Computed values

| crystal | space group | theory | result | expt. |
|---|---|---|---|---|
| Gd-Al compound Gd$_{2}$Al | Pnma | r2SCAN | crystal density 6.99 g/cm^3; decomposition energy (negative if stable) 40 meV/atom; cohesive energy E$_{c}$ 4.18 eV atom⁻¹; density of states at the Fermi level 0.78 per eV per atom | density = 7.116 g/cm³ (X-ray density) |
| NiFe2F6 | P1 | r²SCAN+U | crystal density 4.12 g/cm^3; decomposition energy (negative if stable) 94 meV/atom | - |
| KYbO$_{2}$ (potassium ytterbium oxide) | I$\bar{4}$2d | r2SCAN | crystal density 5.18 g/cm^3; decomposition energy (negative if stable) 202 meV/atom; cohesive energy E$_{c}$ 4.71 eV atom⁻¹ | KYbO2 (α-NaFeO2 type, R-3m): density = 6.61 g/cm³ (X-ray density) |
| K$_{4}$CuO$_{4}$ (potassium copper oxide) | C2/m | r2SCAN | crystal density 2.96 g/cm^3; decomposition energy (negative if stable) 29 meV/atom; cohesive energy E$_{c}$ 3.24 eV atom⁻¹ | - |
| IrVF$_{6}$ (iridium vanadium fluoride) | Fm$\bar{3}$m | r2SCAN | crystal density 4.89 g/cm^3; decomposition energy (negative if stable) 136 meV/atom; cohesive energy E$_{c}$ 4.45 eV atom⁻¹ | - |
| La$_{2}$CuCoO$_{6}$ (lanthanum copper cobalt oxide) | R$\bar{3}$ | r²SCAN+U | crystal density 7.08 g/cm^3; decomposition energy (negative if stable) 3 meV/atom | - |
| AlSeCl | Pca2$_{1}$ | r²SCAN+rVV10 | crystal density 3.03 g/cm^3; decomposition energy (negative if stable) 8 meV/atom; cohesive energy E$_{c}$ 3.95 eV atom⁻¹ | AlSeCl (monoclinic, P21/m): density = 2.43 g/cm³ |
| ZrCu$_{2}$Zn$_{3}$P$_{4}$ (zirconium copper zinc phosphide) | P2/m | r2SCAN | crystal density 5.34 g/cm^3; decomposition energy (negative if stable) 51 meV/atom; cohesive energy E$_{c}$ 3.62 eV atom⁻¹; density of states at the Fermi level 0.07 per eV per atom | - |
| Li2ZrV2O5 | P-1 | r2SCAN | crystal density 4.95 g/cm^3; cohesive energy E$_{c}$ 5.93 eV atom⁻¹ | - |
| NbMoI$_{8}$ (niobium molybdenum iodide) | Cc | r²SCAN+rVV10 | crystal density 5.52 g/cm^3; decomposition energy (negative if stable) 75 meV/atom; cohesive energy E$_{c}$ 2.83 eV atom⁻¹; density of states at the Fermi level 0.29 per eV per atom | - |
| CsCu$_{3}$NiF$_{12}$ (cesium copper nickel fluoride) | R$\bar{3}$m | r2SCAN | crystal density 3.96 g/cm^3; decomposition energy (negative if stable) -4 meV/atom; cohesive energy E$_{c}$ 3.62 eV atom⁻¹; density of states at the Fermi level 0.24 per eV per atom | - |
| LiPtAs (lithium platinum arsenide) | P2$_{1}$3 | r2SCAN | crystal density 8.26 g/cm^3; cohesive energy E$_{c}$ 3.90 eV atom⁻¹; density of states at the Fermi level 0.28 per eV per atom | - |
| delafossite AgLuO$_{2}$ | - | r2SCAN | crystal density 8.38 g/cm^3; decomposition energy (negative if stable) -4 meV/atom; cohesive energy E$_{c}$ 5.69 eV atom⁻¹ | - |
| KTiF$_{4}$ (potassium titanium fluoride) | Cmcm | r²SCAN+rVV10 | crystal density 2.93 g/cm^3; decomposition energy (negative if stable) -13 meV/atom; cohesive energy E$_{c}$ 5.11 eV atom⁻¹ | - |
| FeSeS | Pca21 | r2SCAN | crystal density 6.34 g/cm^3; cohesive energy E$_{c}$ 3.75 eV atom⁻¹ | - |
| PtSbS | P213 | r2SCAN | crystal density 9.52 g/cm^3; decomposition energy (negative if stable) 28 meV/atom; cohesive energy E$_{c}$ 4.17 eV atom⁻¹; density of states at the Fermi level 0.42 per eV per atom | - |